compound & symmetry & system & theory & remark & isotropic part of the zinc-67 hyperfine coupling [MHz] & ⁶⁷Zn dipolar hyperfine coupling T (A∥ = a_iso + 2T) [MHz] \\
\hline
ZnO (zinc(II) oxide) & - & Cu_Zn–Na_Zn pair, charge 0, spin 1, about Cs symmetry, nucleus: Zn with 4 O at 1.95 to 2.04 Å, 3.23 Å from the atom with the most spin, mean of 2 alike & PBEsol on HSE06 geometries & the isotropic part lacks core polarization & -3.00 & -0.73 \\
monoclinic zirconium dioxide & - & Zn_Zr defect, charge -1, spin 1/2, about C1 symmetry, nucleus: Zn with 3 O at 2.00 to 2.05 Å, part of the defect, 2.6 Å from the atom with the most spin & r2SCAN on HSE06 geometries & this charge is never the stable one; the isotropic part lacks core polarization & -12.8 & 1.29 \\
α-aluminum oxide & - & La_Al–Zn_Al pair, charge 0, spin 1/2, about C1 symmetry, nucleus: Zn with 4 O at 1.88 to 2.06 Å, part of the defect, 2.43 Å from the atom with the most spin & DD-PBE0 on HSE06 geometries & the isotropic part lacks core polarization & -11.0 & -0.77 \\
monoclinic gallium(III) oxide & - & Fe_Ga–Zn_Ga pair, charge -1, spin 5/2, on the Ga site with 4 O at a mean 1.84 Å and the Ga site with 6 O at a mean 2.00 Å, about C1 symmetry, nucleus: Zn with 4 O at 1.92 to 1.96 Å, part of the defect, 3.27 Å from the atom with the most spin & r2SCAN on HSE06 geometries & the isotropic part lacks core polarization & 1.13 & 0.33 \\
anatase TiO2 & I41/amd & Zn on Ti's site, charge -1, spin 1/2, about C2v symmetry, nucleus: Zn with 6 O at 2.01 to 2.21 Å, part of the defect, 2.21 Å from the atom with the most spin & r2SCAN on HSE06 geometries & this charge is never the stable one; the isotropic part lacks core polarization & -6.45 & -0.76 \\
GaN (gallium(III) nitride) & - & Sc_Ga–Zn_Ga pair, charge 0, spin 1/2, about Cs symmetry, nucleus: Zn with 4 N at 1.97 to 2.22 Å, part of the defect, 2.22 Å from the atom with the most spin & PBEsol on HSE06 geometries & the isotropic part lacks core polarization & -14.9 & 5.23 \\
GaAs (gallium(III) arsenide) & - & Zn_Ga–V_As pair, charge +1, spin 1/2, about Cs symmetry, nucleus: Zn with 3 As at 2.39 Å, part of the defect, 4.26 Å from the atom with the most spin & DD-PBE0 on HSE06 geometries & this charge is never the stable one; the isotropic part lacks core polarization & 1.49 & 1.09 \\
zinc blende SiGe & - & Zn_Si defect, an ordered alloy, charge 0, spin 1, about C3v symmetry, nucleus: Zn with 4 Ge at 2.37 to 2.46 Å, part of the defect, 2.46 Å from the atom with the most spin & HSE06 & probably depends on the cell's size; rough, as it's sensitive to the k-mesh; the isotropic part lacks core polarization & -11.7 & -3.50 \\
tetragonal rutile stannic oxide & - & Ta_Sn–Zn_Sn pair, charge 0, spin 1/2, about Cs symmetry, nucleus: Zn with 5 O at 2.01 to 2.27 Å, part of the defect, 2.27 Å from the atom with the most spin & DD-PBE0 on HSE06 geometries & the isotropic part lacks core polarization & -5.01 & -0.19 \\